Crystal, Space group, System, Method, Remark, Result
FeNiGe, "P63/mmc, no. 194", +0.8% biaxial strain in the (11-20) plane, DFT-LDA, doubtful, "energy relative to the unstrained cell 1.255 meV/atom; mean in-plane stress, positive in tension 2.118 GPa"
PtSnS, "P213, no. 198", +1.12% shear strain between [110] and [001], GGA-PBEsol, -, energy relative to the unstrained cell 0.430 meV/atom; shear stress 0.641 GPa
Fe2P-type Pd2Ge, -, +3% biaxial strain in the (0001) plane, PET-OMAD-S (machine-learned potential), -, "energy relative to the unstrained cell 3.924 meV/atom; mean in-plane stress, positive in tension 1.509 GPa"
Sn2SSe, R-3m, -1% biaxial strain in the (10-10) plane, GGA-PBE, -, "energy relative to the unstrained cell 1.443 meV/atom; mean in-plane stress, positive in tension -0.875 GPa"